DFT results

* tetragonal InGaSb2(100) [zincblende (110)]/tetragonal CdZnTe2(100) [zincblende (110)]: r2SCAN+rVV10 ideal work of adhesion 0.98 J/m2, min. cross-interface atomic distance 2.61 Å, dipole-induced energy shift at the interface -0.06 eV
* P21/c GeS2(001) on Fm-3m NaH(100): r2SCAN+rVV10 with HSE06 band edges valence band discontinuity ΔEv (positive if higher in GeS2) -1.96 eV, conduction band discontinuity ΔEc (positive if higher in GeS2) -3.40 eV
* tetragonal NbPd3(001) deposited on cubic GaAs(110): r2SCAN+rVV10 with HSE06 band edges (remark: this method failed a lab check: a barrier's change between two metals on one substrate) barrier height ΦBn 0.45 eV, barrier height ΦBp 0.86 eV
* hexagonal Ti3SiC2(0001) deposited on tetragonal AlInP2(112) [zincblende (110)]: r2SCAN+rVV10 with HSE06 band edges (remark: this method failed a lab check: a barrier's change between two metals on one substrate) barrier height ΦBn 0.82 eV, barrier height ΦBp 1.37 eV